First-principles data

bare W(110), surface W atom (bonded to H and 10 W, and to N and C of the adsorbate; 0.1 Å above the adsorbate-free surface's top heavy atom) beside reacted Mo(NMe2)4 (split into C8H22MoN4 (on W) and 2 × H (on W)), coverage 0.88 per nm² | r2SCAN+rVV10 (remark: other products may be lower) | d(W–H): 2.06 Å | d_min(W–W): 2.76 Å | d_max(W–W): 3.23 Å | bond length between surface W and adsorbate N: 2.12 Å | bond length between surface W and adsorbate C: 2.34 Å